Calculated properties

1. CdZn4O5 (Cmc21): r²SCAN cell volume per atom 13 Å3/atom
2. ZnGaAlO4 (Imma): fully quasi-harmonic phonons in HSE06 (with r2SCAN's k-mesh correction) HSE06 fully quasi-harmonic mean linear CTE at 300 K 6.4 ppm/°C
3. Bi3O3Se (R-3): r²SCAN B0 31 GPa
4. ZrTiF6 (Fm-3m): r2SCAN+U ΔHf -3.8 eV atom⁻¹
5. AgAsO4 (C2/c): r2SCAN+U four-phonon contribution to the total scattering rate of heat-carrying phonons at 300 K (BTE, r2SCAN+U) 17.2 %
6. Sc8RuAg2 (C2/m), (201) surface plane: r²SCAN work function Φ 2.8 eV
7. hexagonal GaTe (P63/mmc), donors: 10, acceptors: 10, bias: 0.8: Kwant, on bands from HSE06 with spin-orbit coupling (remark: for an indirect gap, without phonons) tunnelling current at a reverse bias of 0.8 V 5.7 log₁₀ of A/cm²
8. Mg2Ga2Se5 (P-3m1): an optimally tuned hybrid (PBE-based, with a spin-orbit correction) theoretical Eg,dir − Eg,fund (OT hybrid functional) 0.00 eV
9. ordered Mg0.75Zn0.25O (Cm): AMSET (on r2SCAN's bands) electron mobility in the photodiode 113.2 cm²/(V s), hole mobility in the photodiode 3.4 cm²/(V s)
10. silver zinc tin sulfide (I-4): r²SCAN cell volume per atom 23 Å3/atom
11. zinc orthovanadate (Cmce): strained cells' levels (r2SCAN, without spin-orbit coupling) deformation potential Ξ of the conduction band 1.0 eV
12. HgCrO4 (Cmcm): HSE06+D3 cell volume per atom 15 Å3/atom